Simulation summary

We ran r²SCAN ΔSCF on r²SCAN+rVV10 geometries on a surface O atom (bonded to H and Si, and to Ta of the adsorbate; level with the adsorbate-free surface's top heavy atom) beside the adsorbed product of the step O-TaCl4* + H2O → O-TaCl3(OH)* + HCl (earlier: TaCl5 binds at O-H and loses Cl as HCl) on α-cristobalite SiO2(101) with 4.9 single silanols per nm² (coverage 0.61 per nm²) (remark: its lab check passed, but had no case like this; the product may have lower forms) and found that its O 1s core-electron binding energy (CEBE) from the adsorbate-free substrate's vacuum level on a scale anchored to one measured line is 539.62 eV, its O 1s binding energy shift relative to the substrate peak is 1.64 eV, its ΔBE_initial(O 1s) vs. substrate peak is 1.52 eV and its O 1s final-state shift vs. the substrate line is 0.12 eV.
We ran PBEsol ΔSCF on r²SCAN+rVV10 geometries on an O atom (in ClMoO2; bonded to Mo, and to Hf of the surface; O-Mo 1.72 Å, O-surface Hf 2.29 Å) of the adsorbed product of the step MoO2Cl2 → MoO2Cl* + Cl* on clean ($\bar{1}$11) face of HfO$_{2}$ in the monoclinic phase (0.76 nm⁻² coverage) (remark: its lab check passed, but had no case like this; the product may have lower forms) and found that its O 1s core-electron binding energy (CEBE) from the adsorbate-free substrate's vacuum level on a scale anchored to one measured line is 537.01 eV and its O 1s binding energy shift relative to the substrate peak is 1.35 eV.
When an O atom (bonded to C, and to Cu of the surface) of intact adsorbed acetone on bare Cu(111) surface (1.14 nm⁻² coverage) is calculated with PBEsol ΔSCF on r²SCAN+rVV10 geometries, the O 1s binding energy (referenced to the Fermi level, calibrated to one measured line) is 531.86 eV.
When a surface O atom (bonded to 3 Al; accepting an H bond from O; 2.9 Å below the adsorbate-free surface's top heavy atom) beside intact adsorbed SiH2 on amorphous Al2O3 with 7.2 OH per nm² (coverage 0.90 per nm²) is calculated with PBEsol ΔSCF on r²SCAN+rVV10 geometries (remark: its lab check passed, but had no case like this; one small patch, and a learned potential made the glass; the surface is metastable, as it has a lower form; at best metastable, as a reacted form is lower; a bond of the surface opens), the O 1s core-electron binding energy (CEBE) from the adsorbate-free substrate's vacuum level on a scale anchored to one measured line is 536.05 eV and the O 1s binding energy shift relative to the substrate peak is 0.01 eV.
When an O atom (in C4O4W; bonded to C, and to 3 Mo of the surface) of the adsorbed product of the step W(CO)5* → W(CO)4* + CO* (earlier: W(CO)6 dissociates at its bond to CO) on bare Mo(110) surface (0.89 nm⁻² coverage) is calculated with r²SCAN ΔSCF on r²SCAN+rVV10 geometries (remark: its lab check passed, but had no case like this; the product may have lower forms), the O 1s binding energy (referenced to the Fermi level, calibrated to one measured line) is 531.84 eV.
We ran HSE06 ΔSCF on r²SCAN+rVV10 geometries on an O atom (bonded to C, and to Si of the surface) of intact adsorbed acetic acid on bare β-Si3N4(0001) (coverage 0.67 per nm²) (remark: its lab check passed, but had no case like this; the surface is metastable, as it has a lower form; at best metastable, as a reacted form is lower) and found that its O 1s core-electron binding energy (CEBE) from the adsorbate-free substrate's vacuum level on a scale anchored to one measured line is 537.30 eV.
When an O atom (bonded to 3 Hf at 2.03 to 2.23 Å; 2.6 Å from the defect's centre; 4.5 Å into the amorphous HfO2 from the electrode's outer plane) at an O vacancy (4.2 Å into the amorphous HfO2 from the electrode's outer plane) in a stack of TiN(001)/amorphous HfO$_{2}$/TiN(001) with an excess of 5.2 O atoms nm⁻² is calculated with PBEsol ΔSCF on r²SCAN geometries (remark: atoms' shifts narrowly missed their lab check; one small model of the interface; the stack has a lower, rebuilt form; includes a wider rearrangement of the stack; atoms move off their sites; the defect has rebonded away from its first site; the oxide's binding energies are probably too high), the O 1s binding energy relative to the Fermi level, calibrated to one measured line is 530.60 eV.
We ran r²SCAN ΔSCF on r²SCAN+rVV10 geometries on a surface O atom (bonded to 3 Zr, and to Zr of the adsorbate; 0.7 Å below the adsorbate-free surface's top heavy atom) beside the adsorbed product of the step (O)2Zr(C5H5)(NMe2)* + H2O → (O)2Zr(C5H5)(OH)* + HNMe2 (earlier: ZrCp(NMe2)3 binds at O-H and loses NMe2 as HNMe2, then the grafted group loses NMe2 as HNMe2 to another O-H) on hydroxylated monoclinic ZrO2(-111), with 4.5 bridging OH per nm² (coverage 0.75 per nm²) (remark: its lab check passed, but had no case like this; the product may have lower forms) and found that its O 1s core-electron binding energy (CEBE) from the adsorbate-free substrate's vacuum level on a scale anchored to one measured line is 534.66 eV, its O 1s binding energy shift relative to the substrate peak is 0.00 eV, its ΔBE_initial(O 1s) vs. substrate peak is 0.04 eV and its O 1s final-state shift vs. the substrate line is -0.04 eV.
When an O atom (bonded to S, and to Si of the surface; one of 2 alike) of intact adsorbed SO2 on bare Si(100) p(2×2) surface with tilted dimers (0.85 nm⁻² coverage) is calculated with HSE06 ΔSCF on r²SCAN+rVV10 geometries (remark: its lab check passed, but had no case like this), the O 1s core-electron binding energy (CEBE) from the adsorbate-free substrate's vacuum level on a scale anchored to one measured line is 536.69 eV.
When a surface O atom (bonded to 3 Ru, and to Al of the adsorbate; 0.1 Å above the adsorbate-free surface's top heavy atom) beside intact adsorbed AlEt3 on Ru(0001) surface with a 1/4 ML p(2×2) oxygen adlayer in hcp hollow sites (0.99 nm⁻² coverage) is calculated with PBEsol ΔSCF on r²SCAN+rVV10 geometries (remark: its lab check passed, but had no case like this), the O 1s binding energy (referenced to the Fermi level, calibrated to one measured line) is 530.96 eV.
When an O atom (bonded to 2 Si of the surface) of reacted N2O (split into N2 (on Ni) and O (on Si)) on bare NiSi(010), in the setting Pnma, whose b is the shortest axis (coverage 0.89 per nm²) is calculated with RPBE ΔSCF on r²SCAN+rVV10 geometries (remark: its lab check passed, but had no case like this; the thin slab distorts; the surface is metastable, as it has a lower form; other products may be lower), the O 1s binding energy (referenced to the Fermi level, calibrated to one measured line) is 530.42 eV.
We ran HSE06 ΔSCF on r²SCAN+rVV10 geometries on a surface O atom (bonded to H and Ga, and to Hf of the adsorbate; 0.3 Å below the adsorbate-free surface's top heavy atom; one of 2 alike) beside the adsorbed product of the step O-H* + HfCl4 → O-HfCl3* + HCl on hydroxylated β-Ga$_{2}$O$_{3}$(010) (5.8 terminal OH/nm², 5.8 bridging OH/nm²) (0.73 nm⁻² coverage) (remark: its lab check passed, but had no case like this; the product may have lower forms) and found that its O 1s core-electron binding energy (CEBE) from the adsorbate-free substrate's vacuum level on a scale anchored to one measured line is 537.60 eV and its O 1s binding energy shift relative to the substrate peak is 1.84 eV.